First-principles data

With LDA, we obtain for NdScTe3 [Cmcm, #63] (remark: 4f moments left out) a total magnetic moment per atom of 0.00 μB per atom.

With r2SCAN, we obtain for MgBeNH [P3m1, #156] a total magnetic moment per atom of 0.00 μB per atom.

Calculations on K4ZnBeO4 [I222, #23] with r2SCAN yield a total magnetic moment per atom of 0.00 μB per atom.

Calculations on Ac2MgNi2 [P4/mbm, #127] with r2SCAN yield a total magnetic moment per atom of 0.00 μB per atom.

With r2SCAN, we obtain for Ra5Nb2O9(O2) [Cm] a total magnetic moment per atom of 0.00 μB per atom.

With r2SCAN, we obtain for ZnNiO3 [R-3, #148] a total magnetic moment per atom of 0.00 μB per atom.

With r2SCAN, we obtain for PrRuSi [P4/nmm, #129] (remark: 4f moments left out) a total magnetic moment per atom of 0.00 μB per atom.

Calculations on CsYZnTe3 [Cmcm, #63] with r2SCAN+rVV10 yield a total magnetic moment per atom of 0.00 μB per atom.

Calculations on WMo7N12 [Cm] with r2SCAN yield a total magnetic moment per atom of 0.00 μB per atom.

Calculations on Ga2Hf5N6 [R-3m, #166] with r2SCAN yield a total magnetic moment per atom of 0.00 μB per atom.

Calculations on CsCdPO4 [P6_3, #173] with r2SCAN+rVV10 yield a total magnetic moment per atom of 0.00 μB per atom.

Calculations on Ca2BiI [Fd-3m, #227] with r2SCAN yield a total magnetic moment per atom of 0.00 μB per atom.

With r2SCAN+rVV10, we obtain for Cs4S5 [Cm] a total magnetic moment per atom of 0.00 μB per atom.

Calculations on Ni3RhGa3Ge [R3, #146] with r2SCAN yield a total magnetic moment per atom of 0.00 μB per atom.

Calculations on YAcS2 [R-3m, #166] with r2SCAN yield a total magnetic moment per atom of 0.00 μB per atom.

With r2SCAN+rVV10, we obtain for CaAlGeH [R-3m, #166] a total magnetic moment per atom of 0.00 μB per atom.